DFT results

r2SCAN+rVV10 gives a free-standing (111) film of 5 cation layers cut from monoclinic (P21/c) ZrO2 (bare) (remark: not checked against measurements) a surface stress component parallel to the 7.33 Å lattice vector (positive = tensile) of 4.41 N/m, an in-plane surface stress normal to the 7.33 Å lattice vector (positive = tensile) of 1.80 N/m and a magnitude of the surface shear stress along the 7.33 Å cell edge of 1.36 N/m.